Computed values

Q: What does PBEsol+DMFT give for Al substituting for Ge (5-fold site) in Y2CoNi4Ge3 (space group P-4m2) (1 in 9)?
A: The maximum PM-phase persistent d-shell moment is 1.340 μ_B and the largest instantaneous d-shell magnetic moment is 1.758 μ_B.

Q: What does PBEsol+DMFT give for Cr₄W (space group I4/m)?
A: The maximum PM-phase persistent d-shell moment is 0.106 μ_B, the largest instantaneous d-shell magnetic moment is 1.929 μ_B and the ratio of the quasiparticle effective mass to the band mass is 1.227.

Task: estimate the PBEsol+DMFT result for I substituting for Se (next to 1 Mn and 3 Sb) in MnSb4Se7 (space group C2/m) (1 in 21) (remark: not the ground state).
Answer: maximum PM-phase persistent d-shell moment 4.770 μ_B and largest instantaneous d-shell magnetic moment 4.796 μ_B

Task: estimate the PBEsol+DMFT result for Ti₃CrC₃N (space group Cm).
Answer: maximum PM-phase persistent d-shell moment 1.989 μ_B and largest instantaneous d-shell magnetic moment 2.569 μ_B